DFT results

| compound | system | functional | remark | result |
|---|---|---|---|---|
| amorphous oxide of Ga and Zn in the atomic ratio 1:5 | Zn atom (bonded to 4 O; 2.88 Å from the defect) at interstitial H (charge -1; as a hydroxyl; nearest metals Zn at 2.3 Å, Zn at 2.3 Å, Zn at 2.4 Å, Zn at 2.6 Å and Zn at 2.9 Å) | HSE06 on r2SCAN geometries | such values missed their lab check; a learned potential made the glass; it may ionize in a larger cell; metals trap two of the electrons, and in HSE06 such forms are almost never as stable as charge +1; includes a lasting rearrangement of the glass | quadrupole coupling C_Q of ⁶⁷Zn -15.7 MHz |
| amorphous In-Zn oxide (In:Zn = 1:1) | Zn atom (bonded to 4 O; 3.48 Å from the defect) at an O vacancy holding one H (charge -1; as H on metal; the missing O was bonded to 1 In and 2 Zn; nearest metals Zn at 1.7 Å, In at 1.9 Å, Zn at 2.0 Å, Zn at 3.1 Å and Zn at 3.4 Å) | r2SCAN meta-GGA | such values missed their lab check; a learned potential made the glass; it may ionize in a larger cell; metals trap two of the electrons, and in HSE06 such forms are almost never as stable as charge +1 | quadrupole coupling C_Q of ⁶⁷Zn 34.5 MHz; field-gradient asymmetry η 0.54 |
| amorphous Ga-Zn oxide (Ga:Zn = 1:2) | Zn atom (bonded to 4 O; 3.94 Å from the defect) at an O vacancy (charge 0; the missing O was bonded to 3 Ga and 1 Zn; nearest metals Ga at 1.6 Å, Ga at 1.7 Å, Ga at 2.1 Å, Zn at 2.4 Å and Ga at 3.1 Å) | HSE06 on r2SCAN geometries | such values missed their lab check; a learned potential made the glass | quadrupole coupling C_Q of ⁶⁷Zn 23.5 MHz |
| amorphous phase of In-Ga-Zn-O with 5:1:6 cation stoichiometry | Zn atom (bonded to 3 O at 1.86 to 1.93 Å), defect-free quenched configuration #5 | LAK on r2SCAN geometries | such values missed their lab check; a learned potential made the glass | quadrupole coupling C_Q of ⁶⁷Zn 50.6 MHz |
| a-InGaZnO4 at a low density of 5.53 g/cm³ | Zn atom (neighbours O at 1.91, 1.99 and 2.06 Å; H at 1.63 Å; nearest metal Zn at 2.71 Å; 1.63 Å from the defect) at an O vacancy holding one H (charge -1; as H on metal; the missing O was bonded to 3 In and 1 Zn; nearest metals Zn at 2.1 Å, In at 2.3 Å, In at 2.5 Å, In at 2.5 Å and In at 2.8 Å) | HSE06 on r2SCAN geometries | such values missed their lab check; a learned potential made the glass; it may ionize in a larger cell; metals trap two of the electrons, and in HSE06 such forms are almost never as stable as charge +1 | quadrupole coupling C_Q of ⁶⁷Zn -22.7 MHz; field-gradient asymmetry η 0.78 |
| amorphous In-Ga-Zn oxide (In:Ga:Zn = 2:1:3) | Zn atom (bonded to 5 O at 1.94 to 2.30 Å), defect-free, quenched sample 4 | r2SCAN with semicore states | such values missed their lab check; a learned potential made the glass | quadrupole coupling C_Q of ⁶⁷Zn -19.6 MHz |